Computed values

| Crystal | Space group | Case | Functional | Remark | Result |
|---|---|---|---|---|---|
| HfO2:Al (Pca2₁, 6.25% cation-site substitution, 1.56% of O sites vacant for charge balance) | - | film orientation (001), biaxial strain +2%, alloy model: one Hf30Al2O63 SQS, domain state: single, tensor axes: 1 = long axis, 3 = P direction from the fluorite reference | GGA-PBEsol | not checked against measurements | elastic tensor component C11 224 GPa; elastic tensor component C22 347 GPa; elastic tensor component C33 354 GPa; elastic tensor component C23 114 GPa; elastic tensor component C13 72 GPa; elastic tensor component C12 66 GPa |
| decomposition of surface-bound AlH(CH3)I to surface-bound AlHI and CH3 on aluminum-terminated Al3Ta(110) | - | - | rev-vdW-DF2 | this method puts whole depositions too far uphill | reaction energy E_rxn, non-interacting separate adsorbates 0.68 eV |
| Al0.83Sc0.17N (wurtzite), In content 4.17% of cation sites | - | zero external stress, random alloy modelled by one Al38Sc8In2N48 SQS | r2SCAN+rVV10 | - | static dielectric constant in the c-plane, strain-clamped 8.78; static relative permittivity εr along c at constant strain 10.90 |
| clean Si(001)-2×1 at an in-plane strain of +3.0% | - | reaction Si2H6(g) → Si2H5* + H* (dissociative adsorption) at the two atoms of one dimer (bare Si and bare Si), A = 2.51 nm² per surface cell | transition-state theory on rev-vdW-DF2//r2SCAN+rVV10 | r2SCAN+rVV10 missed its lab check on barriers | log10 k (s⁻¹) for barrier crossing from the adsorbed state, 800 °C 11.0; log10 k (s⁻¹) for barrier crossing from the adsorbed state, 1000 °C 11.2 |
| rutile MgF2 | P42/mnm | P on F's site, in the growth that favours it most, with chemical potentials relative to the elements of -0.18 eV for P and -5.14 eV for F | r2SCAN with HSE06 band edges | an unsure finite-size correction; not checked against measurements | formation energy (charge +4, Fermi level at VBM) -10.40 eV; formation energy (charge +3, Fermi level at VBM) -7.81 eV; formation energy (charge +2, Fermi level at VBM) -4.30 eV |
| gas-phase reaction Fe(dmp)3 → Fe(dmp)2 + dmp | - | dmp: 3-dimethylaminopropyl | a collision-limit estimate on ωB97M-V//PBE0-D3(BJ) | not checked against measurements; a ground state's spin is unsure | upper-bound log10 k(p→∞) at 200 °C, with k in s⁻¹ 7.1; upper-bound log10 k(p→∞) at 300 °C, with k in s⁻¹ 9.7; upper-bound log10 k(p→∞) at 400 °C, with k in s⁻¹ 11.6 |
| elementary step CH3C(CH)N* + * → CH3CN* + CH* on Mo(110) | - | - | r2SCAN+rVV10//rev-vdW-DF2 | the same calculation in rev-vdW-DF2 missed its lab check | forward barrier Ea,fwd, referenced to the adsorbed reactant 0.57 eV |
| amorphous In-Zn oxide (In:Zn = 1:1) | - | Zn atom (bonded to 4 O and 1 H; to 4 O without the defect; 1.93 Å from the defect) at interstitial H (charge -1; as H on metal; nearest metals In at 1.8 Å, Zn at 1.9 Å, In at 2.5 Å, In at 2.8 Å and Zn at 2.8 Å) | LAK on r2SCAN geometries | such values missed their lab check; a learned potential made the glass; usually not the lowest form at this charge | ⁶⁷Zn quadrupole coupling C_Q (eQV_zz/h) 15.6 MHz |